Computed values

At the r2SCAN+rVV10 on rev-vdW-DF2 geometries level, an ordered monolayer of the carboxylic acid C13H26O2 (R-COOH → RCOO* + ½ H2, R = dodecyl) on clean (100) facet of TiN (3.2 molecules per nm², 2 per cell) (remark: this kind of calculation missed its lab check; such changes were mostly too negative) shows an overlayer-induced change in work function ΔW of 0.31 eV.